Sn substituting for Mg (next to 10 Mg and 2 Ni) in Mg5Ni (P-62m) (1 in 30) was studied in SOGGA, where its density of states within about 0.4 eV of the Fermi level equals 0.406 states/eV per atom.

V_Zn× in TaCu₃Zn₂ (P4/mmm) (calculated in a cell of 24 atoms) was studied in r2SCAN+SOC, where its density of states within about 0.4 eV of the Fermi level equals 0.459 states/eV per atom.

Within DFT-HSE06, Ca substituting for Mg (site 4 of 4) in Ba3SrMg8 (R3m) (1 in 32) is found to have a density of states within about 0.4 eV of the Fermi level of 0.767 states/eV per atom.

A neutral Ir vacancy in CaTiIr2Ge (I-4m2) (25-atom cell) was studied in HISS, where its density of states within about 0.4 eV of the Fermi level equals 0.462 states/eV per atom.

Bi substituting for Sb in SrPdSb (P63/mmc) (1 in 8) was studied in r2SCAN+rVV10, where its density of states within about 0.4 eV of the Fermi level equals 0.687 states/eV per atom.

Within DFT-PBEsol, Ce_Ti (6-fold site) in titanium monoxide (TiO) (P6̄2m) (with 11.1% cerium) (remark: doubtful: the average over energy may be far from the value at the Fermi level itself, and can even change the other way) is found to have a density of states within about 0.4 eV of the Fermi level of 0.618 states/eV per atom.

Geᵢ× in CoNi₆Ge₄ (P3m1) (calculated in a cell of 33 atoms) was studied in r2SCAN+rVV10 (remark: doubtful: the average over energy may be far from the value at the Fermi level itself, and can even change the other way), where its density of states within about 0.4 eV of the Fermi level equals 0.519 states/eV per atom.

Pd₂AuZn₃ (P4/mmm) was studied in r2SCAN-L, where its density of states within about 0.4 eV of the Fermi level equals 0.301 states/eV per atom.

Nᵢ× in Ca₂PtNi₃ (R3̄m) (calculated in a cell of 24 atoms) was studied in DFT-r2SCAN, where its density of states within about 0.4 eV of the Fermi level equals 0.625 states/eV per atom.

Within DFT (LDA), Cu_Ni in Hf₂Ni (I4/mcm) (with 25% copper) is found to have a density of states within about 0.4 eV of the Fermi level of 1.031 states/eV per atom.

Within mBEEF, CuNiP (F4̄3m) is found to have a density of states within about 0.4 eV of the Fermi level of 0.577 states/eV per atom.

Ba₄ScBi₃O₁₂ (Im3̄m) was studied in r2SCAN-L, where its density of states within about 0.4 eV of the Fermi level equals 0.157 states/eV per atom.

Ni_Fe in WFePd₆ (P4/mmm) (sublattice concentration 1/4) was studied in DFT-HSE06 (remark: doubtful: the cells may be in different spin or electronic states, so their differences needn't come from the stated change), where its density of states within about 0.4 eV of the Fermi level equals 0.248 states/eV per atom and its spin polarisation near the Fermi level equals 5.35 %.

Within vdW-DF2, Pt₁₀Se₁₅STe₄ (P1) is found to have a density of states within about 0.4 eV of the Fermi level of 0.290 states/eV per atom.

Within mBEEF, Ba_K in K₂ScRuO₆ (Fm3̄m) (sublattice concentration 1/8) is found to have a density of states within about 0.4 eV of the Fermi level of 0.472 states/eV per atom.

Sc₄GaTe₂Se (P2/m) was studied in r2SCAN+SOC, where its density of states within about 0.4 eV of the Fermi level equals 0.385 states/eV per atom.

Within DFT-PBEsol, CaCoO₂ (Cmmm) is found to have a density of states within about 0.4 eV of the Fermi level of 0.864 states/eV per atom, a spin polarisation near the Fermi level of -96.46 % and a largest spin moment on one atom of 2.132 μB.

MgMnPd₁₄ (P4/mmm) was studied in r2SCAN+rVV10, where its density of states within about 0.4 eV of the Fermi level equals 1.042 states/eV per atom, its spin polarisation near the Fermi level equals -14.39 % and its largest spin moment on one atom equals 4.274 μB.

Sn_Si in Zr₂Rh₃Si (R3̄m) (sublattice concentration 1/4) was studied in DFT-HSE06, where its density of states within about 0.4 eV of the Fermi level equals 0.423 states/eV per atom.

W₃VS₇Se (Pm) was studied in GFN1-xTB (tight binding) (remark: doubtful: it relaxed to a cell whose proportions differ from the given one's by over 8%), where its density of states within about 0.4 eV of the Fermi level equals 0.457 states/eV per atom.

Within DFT-HSE06, V_Rh× in Ta₂RhC (R3̄m) (calculated in a cell of 28 atoms) is found to have a density of states within about 0.4 eV of the Fermi level of 0.410 states/eV per atom.

Within DFT-HSE06, V_Ti× (site 2 of 2) in Ti₆CuAl (P6̄m2) (calculated in a cell of 24 atoms) is found to have a density of states within about 0.4 eV of the Fermi level of 0.825 states/eV per atom.

Within DFT-r2SCAN, V_Ca× in Ca₂PdCuP₂ (P6̄m2) (calculated in a cell of 24 atoms) is found to have a density of states within about 0.4 eV of the Fermi level of 0.422 states/eV per atom.

Inᵢ× in Mg₆In₈Ga (R3̄) (calculated in a cell of 30 atoms) was studied in DFT-HSE06, where its density of states within about 0.4 eV of the Fermi level equals 0.351 states/eV per atom.

Within DFT-r2SCAN, CoNi₃Cu₃ (Imm2) is found to have a density of states within about 0.4 eV of the Fermi level of 0.942 states/eV per atom, a spin polarisation near the Fermi level of -55.43 % and a largest spin moment on one atom of 1.927 μB.

Within DFT-HSE06, Sr_Ca in Ca₂PdZn₄Si₃ (P4̄m2) (sublattice concentration 1/8) is found to have a density of states within about 0.4 eV of the Fermi level of 0.258 states/eV per atom.

In₃Se₂ (Fdd2) was studied in N12, where its density of states within about 0.4 eV of the Fermi level equals 0.255 states/eV per atom.

Within DFT-HSE06, Ti₅In₂ (C2/m) is found to have a density of states within about 0.4 eV of the Fermi level of 0.650 states/eV per atom.

Within optPBE-vdW, Nb_Mo (site 1 of 3) in TaW₃Mo₃N₇ (Cm) (sublattice concentration 1/9) is found to have a density of states within about 0.4 eV of the Fermi level of 0.479 states/eV per atom.

Within DFT (LDA), Al_Ni in CoNi₂Sn₄ (R3̄m) (with 12.5% aluminum) is found to have a density of states within about 0.4 eV of the Fermi level of 0.565 states/eV per atom.

Within DFT-HSE06, Pd₃Pt₂Ag₃ (Amm2) is found to have a density of states within about 0.4 eV of the Fermi level of 0.532 states/eV per atom.

In_Al (site 1 of 6) in RhCu₃Al₆ (P3m1) (sublattice concentration 1/18) was studied in DFT-HSE06, where its density of states within about 0.4 eV of the Fermi level equals 0.158 states/eV per atom.